Ru₂PtAl₄ (space group R3̄m); DFT-PBEsol; N(E) within ~0.2 eV of EF: 0.423 states/eV per atom; VRH shear modulus G: 69.68 GPa; aggregate Young's modulus Y (VRH): 184.5 GPa; elastic stiffness coefficient c11: 298.5 GPa; elastic stiffness coefficient c12: 127.0 GPa; elastic stiffness coefficient c13: 118.0 GPa
MoAl2 (space group I4/mmm); DFT-PBEsol; computed energy gap: 0.0 eV [experiment: MoAl2 (phase not stated): band gap = 0 eV (metallic, no gap)]